ZrSiO4 (space group I41/amd), F on O's site next to La on Zr's site, in its lowest form at each charge by HSE (remark: not checked against measurements) → formation energy relative to the unstrained crystal at -1.5% hydrostatic volume strain, defect charge 0 362 meV, formation energy relative to the unstrained crystal at +1.5% hydrostatic volume strain, defect charge 0 -353 meV, E_form(ε_biax = -2%) − E_form(ε_biax = 0), (001) plane, q = 0 620 meV, E_form(ε_biax = +2%) − E_form(ε_biax = 0), (001) plane, q = 0 -528 meV, change in defect formation energy at -1% strain under uniaxial stress along [100] for charge state 0, most favorable orientation 129 meV, change in defect formation energy at +1% strain under uniaxial stress along [100] for charge state 0, most favorable orientation -146 meV
layered hexagonal (held flat) AlN with Y on 8.33% of the cation sites, with the dopants filling adjacent basal planes in turn, stress-free, Al44Y4N48 cell by r²SCAN (remark: not checked against measurements) → unit-cell parameter a 3.362 Å, unit-cell parameter c 4.235 Å
monoclinic HfO2 (space group P21/c), Si on Hf's site next to Ti on Hf's site, charge 0 by r²SCAN (remark: such values missed their lab check) → O 1s initial-state CLS (binding-energy scale, perfect-crystal reference) of one atom at a distance of 3.0 Å from the defect centre 0.55 eV, O 1s initial-state CLS (binding-energy scale, perfect-crystal reference) of one atom at a distance of 3.2 Å from the defect centre -0.53 eV, O 1s initial-state CLS (binding-energy scale, perfect-crystal reference) of one atom at a distance of 3.5 Å from the defect centre -0.75 eV, O 1s initial-state CLS (binding-energy scale, perfect-crystal reference) of one atom at a distance of 3.6 Å from the defect centre 0.59 eV, O 1s initial-state CLS (binding-energy scale, perfect-crystal reference) of one atom at a distance of 3.7 Å from the defect centre 0.64 eV, O 1s initial-state CLS (binding-energy scale, perfect-crystal reference) of one atom at a distance of 4.1 Å from the defect centre -0.03 eV
tantalum diboride (space group P6/mmm, no. 191), Cl_i defect, in equilibrium with Cl2 at 1 bar, compound phases excluded by RPBE on rescaled r2SCAN geometries (remark: not checked against measurements; the real crystal is probably full of vacancies, unlike this ideal one; the small cell strains the interstitial, raising its energy) → log10 of the chlorine solubility (atoms per host atom) at 100 °C -155.1, log10 of the chlorine solubility (atoms per host atom) at 400 °C -88.3, log10 of the chlorine solubility (atoms per host atom) at 800 °C -57.3